crystal	symmetry	system	method	surface energy σ [J m⁻²]
LuAg4Sc3S8	R3m	(11-20) surface	r2SCAN	0.66